Computed values

the study of doping limits (r²SCAN, against HSE06's band edges) predicts that spinel cadmium indate [Fd-3m] has an E$_{C}$ − E$_{F}$ at the n-type doping limit of -1.41 eV and a p-type doping limit relative to the valence band maximum of 1.86 eV.